Simulation summary

Crystal, Space group, Functional, Frequency of the lowest Γ-point optical mode (negative values denote imaginary frequencies) [cm⁻¹]
V7Cr, I4/mmm, PET-OMat-S (machine-learned potential), 131.4
Ta7Mo, R-3m, EAM (force field), 82.40
PbCdSTe, R3m, DFT (PBEsol), 64.01
BaMo3Te3, P63/m, DFT (PBEsol), 54.67